Calculated properties

According to MACE-MPA-0 (machine-learned potential), the (10-10) Ti2CN surface [P-3m1, #164] (5.2 Å thick) has a surface energy per unit area of 2.8 J m⁻².

At the SCAN level, a zirconium-on-tantalum substitution in TaNb3 [Fm-3m, #225] (1 in every 8 substituted) shows a DOS near EF (about ±0.4 eV) of 1.355 states/eV per atom.

According to DFT (PBEsol), Si substituting for In (site 1 of 2) in In2GaAlP4 [Cm] (under -2% of biaxial strain in the (001) plane (on the ordered crystal's own axes), 12.5% Si) has a lattice parameter a of 13.00 Å, a lattice parameter b of 3.918 Å, a lattice parameter c of 7.004 Å, a mean dopant-site bond length (CN = 4) of 2.289 Å and a volumetric strain based on volume per atom of -0.706 %.

At the rSCAN level, the (110) zinc-blende magnesium selenide surface [F-43m, #216] (4.2 Å thick) shows an IP of 6.8 eV.

According to DFT (r2SCAN), a neutral vanadium-on-hafnium antisite (site 2 of 2) in Hf2TiVO8 [Pm, #6] (simulation box of 24 atoms) has a net μ_spin per cell of 3 μB and a maximum atom-resolved spin moment of 0.989 μB.

According to PBEsol+D3(BJ), the (11-20) Cs2HF surface [R-3m, #166] (8.8 Å thick) has an IP of 3.1 eV.

According to MS2, the (110) surface of chalcopyrite ZnSnP2 [I-42d] (7.9 Å film) (remark: doubtful: it includes the strain energy of another functional's geometry) has a surface energy per unit area of 0.8 J m⁻².

According to PBE+D3, an oxygen-on-nitrogen substitution in willemite-II silicon nitride [I-43d, #220] (1 in every 16 substituted) has a calculated maximum bandgap in the neighbourhood of the Fermi energy of 3.518 eV and a calculated energy gap between occupied and unoccupied states of 0.000 eV. As measured, undoped Si3N4 (amorphous) has a band gap of 5.0 eV (approximate value).

At the rev-vdW-DF2 level, a sheet of SnSO4 [Pnma] (2 layers) shows a cleaving energy of 0.8 J m⁻².

At the rev-vdW-DF2 level, a two-dimensional crystal of W2S3Se [P2/m, #10] (layer number N = 1) shows a mean nearest-neighbour distance of 2.434 Å, a vertical height h between the lowest and highest atoms of 3.312 Å, a lattice parameter a of 3.201 Å and a lattice parameter b of 5.538 Å.

At the DFT (PBEsol) level, a (11-20)-oriented surface of cadmium silicon arsenide (CdSiAs2) [R3m, #160] (4.1 Å thick) shows a mean nearest-neighbour distance of 2.365 Å, a geometric slab thickness excluding atomic radii of 3.152 Å and a closest atom–atom distance of 2.286 Å.

According to DFT (PBE), a (110) thin film of CoNiAl2 (≈10 Å thick, Al → In substitution at the outermost Al sites) has a mean nearest-neighbour distance of 2.455 Å, a vertical height h between the lowest and highest atoms of 9.272 Å and a distance from a substituted site to the nearest host atom in the film of 2.577 Å.

According to TPSS, MnGaGe [P4/nmm, #129] has a DOS near EF (about ±0.4 eV) of 0.472 states/eV per atom, a spin polarization near EF of -7.36 % and a maximum atom-resolved spin moment of 2.029 μB. As measured, MnGaGe (P4/nmm) has an ordered moment of 1.66 μB (Cu2Sb type, for Mn, M(I) site).

At the PBE+D3(BJ) level, a two-dimensional crystal of indium monosulfide (InS) [P63/mmc, #194] (thickness of 2 layers) shows a cleaving energy of 0.3 J m⁻².

At the DFT (PBE) level, Al4GaP5 [Cm, #8] shows a lattice parameter a of 6.744 Å, a lattice parameter b of 3.897 Å, a lattice parameter c of 16.05 Å, a theoretical density of 2.644 g/cm3, a mean nearest-neighbour distance of 2.383 Å and an average nearest-neighbor distance around Al (CN = 4) of 2.384 Å.

At the DFT (PBEsol) level, the (11-20) Al2SbP surface [R3m, #160] (6.2 Å thick) shows a surface energy per unit area of 0.7 J m⁻².

At the DFT (PBEsol) level, the (001) WMo2 surface [Fmmm, #69] (20.0 Å thick) shows a workfunction of 4.7 eV.

According to PBE+D3(BJ), a boron-on-germanium substitution in barium hexafluorogermanate (BaGeF6) [R-3m, #166] (biaxial ε∥ = +1.6% on (0001), doping level 1/4) has a net μ_spin per cell of 1 μB and a maximum atom-resolved spin moment of 0.388 μB.

According to DFT (r2SCAN), AlIn3N2P2 [Cm, #8] (remark: doubtful: it includes the strain energy of another functional's geometry) has a ΔHf of -0.3 eV per atom.

At the DFT (PBEsol) level, MgHg4S5 [I-4m2] (remark: without LO-TO splitting) shows a highest-frequency Γ mode without LO–TO splitting of 344 1/cm.

At the vdW-DF2 level, a neutral N interstitial in Ta4ZnSiC2 [P-6m2] (32-atom cell) shows a DOS near EF (about ±0.4 eV) of 0.388 states/eV per atom.

According to DFT (r2SCAN), Sb substituting for Se in Cd2SeTe [R3m] (1 in 7) has a lattice parameter a of 4.530 Å, a lattice parameter c of 21.89 Å, a mean dopant-site bond length (CN = 4) of 2.820 Å and a volumetric strain based on volume per atom of 1.291 %.

According to DFT (PBEsol), P substituting for S (3-fold site) in a sheet of Bi2S3 (8.33% P) (remark: doubtful) has a workfunction of 6.2 eV.

According to DFT (r2SCAN), a cadmium-on-bismuth substitution in sodium bismuth fluoride (NaBiF4) [R-3m, #166] (1 in every 4 substituted) (remark: doubtful) has a lattice parameter c of 18.39 Å and a volumetric strain based on volume per atom of -3.833 %.